Computed values

Task: estimate the r2SCAN result for the Sr-Cu-Zn-Ga compound SrCuZnGa (R3m).
Answer: position of the reflectivity dip 400 nm and reflectance R(λ_dip) 33 %

Task: estimate the r2SCAN+rVV10 result for C5H7BrO2 (P212121).
Answer: bulk modulus K 12 GPa

Q: What does r2SCAN give for La3Tl5 (Cmcm)?
A: The DOS at the Fermi level (SOC included) is 0.64 per eV per atom.

Q: What does HSE06 give for quadruple perovskite CaCu3Mn4O12 (Im-3)?
A: The electron DOS effective mass is 1.0 m0, the CB effective density of states at room temperature is 2.6e+19 cm^-3, the effective hole mass is 1.2 m0, the density-of-states mass md* for holes is 1.4 m0 and the effective valence band density of states (300 K) is 4.2e+19 cm^-3.

Q: What does r2SCAN give for the Sr-Mg-Ag-Al compound SrMgAgAl2 (Imm2)?
A: The unscreened free-electron (Drude) plasma energy is 5.19 eV, the lowest unscreened intraband plasma energy over electric-field directions is 4.72 eV, the position of the lowest plasmon resonance is 11.28 eV, the quasi-static Q_LSPR (−ε1/ε2) at 633 nm is 0.06, the solar absorptance αs (opaque) is 37 % and the light transmittance τv of a 10 nm layer is 22 %.

Q: What does r2SCAN+U+rVV10 give for C2H6NiO6 (P21/c)?
A: The electron effective mass m* is 43.00 m0.

Q: What does HSE06 give for ordered ScPtSb0.5As0.5 (Pm)?
A: The calculated minimum direct band gap is 0.42 eV, the calculated band gap including spin-orbit coupling is 0.22 eV and the calculated minimum direct band gap with spin-orbit coupling is 0.22 eV.

Q: What does r2SCAN give for CdGaBO4 (I-4)?
A: The formation energy is -2.1 eV per atom.